formula; space group; case; method; remark; result
w-aluminum nitride; -; missing N atom adjacent to Ga on the Al site (v_N–Ga_Al), net spin moment: 1 μB for charge 0, 0 μB for charge -1, metastable defect configuration for charge 0; HISS; such values missed their lab check; "Eem for electron capture at q = 0 (vertical, if radiative) 0.69 eV; E_opt (vertical), electron photoionization to the conduction band from charge -1 2.40 eV; vertical emission energy for radiative hole capture at charge state -1 4.22 eV; vertical photoionisation energy for hole release from charge state 0 5.93 eV"
anatase titanium dioxide; I41/amd, #141; Fe on the Ti site (Fe_Ti), spin state with total moment 3 μB for defect charge +1 and 4 μB for defect charge 0; DD-r2SCAN; "the same atoms are lower as another defect; the host also self-traps holes; such values missed their lab check"; "vertical emission energy for radiative hole capture at charge state 0 0.16 eV; vertical photoionisation energy for hole release from charge state +1 2.15 eV"
monoclinic hafnium oxide; -; Ni interstitial defect (Ni_i), spin state with total moment 0 μB for defect charge 0 and 1 μB for defect charge -1; DD-r2SCAN; "a lower electronic state was found; one charge is never the lowest (negative U); the host also self-traps holes; such values missed their lab check"; vertical emission energy for radiative hole capture at charge state -1 4.59 eV
HfZrO4; Pc; vacancy of O next to a vacancy of O, on the O site with 2 Hf + 2 Zr neighbours at a mean 2.19 Å and the O site with 2 Hf + 2 Zr neighbours at a mean 2.19 Å, net spin 1 μB at charge +1 and 0 μB at charge 0, in a metastable form at charge +1; DD-r2SCAN; "the host also self-traps holes; such values missed their lab check"; "vertical emission energy for radiative hole capture at charge state 0 3.55 eV; vertical photoionisation energy for hole release from charge state +1 5.13 eV"